Calculated properties

Formula; Space group; System; Functional; Result; expt.
HfZn2Al5; C2/m, monoclinic; -; r2SCAN; "interband contribution to ε2 at 0.5 eV 51; interband contribution to ε2 at 0.75 eV 50; interband contribution to ε2 at 1 eV 56; interband contribution to ε2 at 1.25 eV 51; interband contribution to ε2 at 1.5 eV 39; interband contribution to ε2 at 2 eV 38"; -
C26H20CoN10S2; C2/m, monoclinic; -; r²SCAN+rVV10; calculated minimum vertical gap between the valence and conduction bands 1.52 eV; -
MnAl; I41/amd; -; r2SCAN; "saturation magnetization 1.26 T; spin polarization of the density of states at the Fermi level -36 %"; MnAl (L1_0, P4/mmm): saturation magnetisation 0.704 T
DyPtBi; F-43m, cubic; -; r2SCAN; "first-neighbor distance r(Dy–Pt) 2.90 Å; first-neighbor distance r(Pt–Bi) 2.90 Å"; -
Y3Zn8; Immm, orthorhombic; -; r2SCAN; "shortest Zn–Zn distance 2.49 Å; first-neighbor distance r(Y–Zn) 3.05 Å"; -
NiAl12; Im-3, cubic; -; r2SCAN; "real relative permittivity (n² − k²) at 633 nm -42; imaginary part of the dielectric function at 633 nm 33"; -
RbKTeF6; P3, trigonal; -; HSE06; calculated Eg 6.26 eV; -
CoNiSi; Pnma, orthorhombic; -; r2SCAN; "magnitude of CQ(Ni) 7.86 MHz; highest pure quadrupole resonance frequency of nickel 4.46 MHz; silicon electric field gradient (Vzz) 3.15 ×10²¹ V/m²; Si quadrupolar asymmetry parameter ηQ 0.00"; -
NiIrGa2; P4/mmm, tetragonal; -; r2SCAN; calculated Eg 0.00 eV; -
Cu2ZnSnS4; P-42c, tetragonal; -; r2SCAN; r2SCAN gap without SOC 0.45 eV; -
Y3Sc3In2; Pmmm, orthorhombic; -; r2SCAN; "average QTAIM atomic volume of Y 21.4 Å³; average QTAIM atomic volume of Sc 19.9 Å³; average QTAIM atomic volume of In 42.3 Å³"; -
InNbS2; P63/mmc, hexagonal; -; r2SCAN; heat of formation -1.00 eV atom⁻¹; -
Sr2MnPtO6; I4/m, tetragonal; -; HSE06; maximum absolute site-projected moment within Mn spheres 2.69 μ_B; -
KBa2O; Cmme, orthorhombic; -; r²SCAN+rVV10; "first-neighbor distance r(Ba–O) 2.49 Å; shortest K–K distance 4.54 Å"; -
HfTi2As; Cmcm, orthorhombic; -; r2SCAN; bulk modulus B0 139 GPa; -
Rb3UNp2S6; C2/m; -; r²SCAN+rVV10; net spin moment 0.92 μB/atom; -
quadruple perovskite SmCu3Fe4O12; -; -; r²SCAN+U; "density of states effective mass for electrons 28 m0; effective density of states at the conduction band edge at room temperature 3.6e+21 cm⁻³; separation between the lowest conduction band and the next one of the same spin 0.00 eV; hole eff. mass 2.3 m0; effective hole mass for density of states calculations 5.5 m0; effective density of states in the valence band at room temperature 3.2e+20 cm⁻³"; -
C14H10O4N2; P-1, triclinic; -; r²SCAN+rVV10; bulk modulus B0 28 GPa; -
NiSe2; C2/m; -; r2SCAN; net spin moment 0.00 μB/atom; -
ZnAlON; Pmc21, orthorhombic; -; r²SCAN shifted to the HSE06 gap; "index of refraction for a-polarized light (589 nm) 2.02; refractive index nb at 589 nm 2.03; refractive index nc at 589 nm 2.03"; -
Ce3Ga; Pm-3m, cubic; -; r2SCAN; "interband contribution to ε2 at 0.5 eV 69; interband contribution to ε2 at 0.75 eV 67; interband contribution to ε2 at 1 eV 62; interband contribution to ε2 at 1.25 eV 60; interband contribution to ε2 at 1.5 eV 38; interband contribution to ε2 at 2 eV 30"; -
C22H4F8O2; P-1; -; r²SCAN+rVV10; "average C Bader charge 0.32 e; average H Bader charge 0.14 e; average O Bader charge -1.18 e; average F Bader charge -0.67 e"; -
GdIrGe2; Immm, orthorhombic; iridium-193 Mössbauer spectra; r2SCAN; isomeric shift of iridium referred to Ir metal 0.17 mm/s; -
Li2PdIn; F-43m; -; r2SCAN; DOS(EF) 0.35 per eV per atom; -
RbTlCl2; P4/mmm, tetragonal; -; r²SCAN+rVV10; "hull distance 1 meV/atom; cohesive energy per atom 3.20 eV atom⁻¹; crystallographic density Dx 5.31 g/cc; formation energy E_f calculated with spin–orbit coupling (SOC) -1.703 eV atom⁻¹"; -
Rb2NaPdF6; I4/mmm; -; HSE06; "maximum absolute site-projected moment within Pd spheres 0.62 μ_B; maximum absolute site-projected moment within F spheres 0.12 μ_B"; -
TbNiSb2; P4/nmm, tetragonal; -; r2SCAN; "wavelength of the reflectance dip 560 nm; reflectivity at the bottom of the spectral dip 41 %"; -
Ba2InNpO6; Fm-3m, cubic; -; r2SCAN; "density of states effective mass for electrons 7.1 m0; effective density of states at the conduction band edge at room temperature 4.7e+20 cm⁻³; separation between the lowest conduction band and the next one of the same spin 0.04 eV; hole eff. mass 7.3 m0; effective hole mass for density of states calculations 6.3 m0; effective density of states in the valence band at room temperature 4e+20 cm⁻³"; -
ScRh3In2; Cmmm, orthorhombic; -; r2SCAN; mean atomic volume 16.4 Å^3/atom; -
Hf3Cu4Si2; P-62m; -; r2SCAN; heat of formation -0.53 eV atom⁻¹; -
ScGeSe; P4/nmm, tetragonal; -; r2SCAN; worst-axis ρ0λ 123 ×10⁻¹⁶ Ω m²; -
Ta5WAs2; Immm; -; r2SCAN; "stiffness matrix element C11 290 GPa; stiffness matrix element C12 164 GPa; stiffness matrix element C13 96.3 GPa; stiffness matrix element C22 363 GPa; stiffness matrix element C23 160 GPa; stiffness matrix element C33 323 GPa"; -